Calculated properties

Compound  System  Theory  Root-mean-square displacement of O along one axis at 298 K by r2SCAN [Å]
orthorhombic perovskite TiHoO3  element: O  r2SCAN, harmonic  0.075